{"compound": "Bi₃NbO₅Cl₄", "space_group": "P2₁/m, monoclinic", "method": "r²SCAN+rVV10", "total magnetic moment per atom [μB per atom]": 0.00}
{"compound": "CrHf₂N₄", "space_group": "Pnma, orthorhombic", "method": "r2SCAN", "incompressibility [GPa]": 250}